DFT results

1. Ta3In [P4/mmm], -1.2% biaxial strain in the (100) plane: HSE06 theoretical VBM–CBM gap 0.00 eV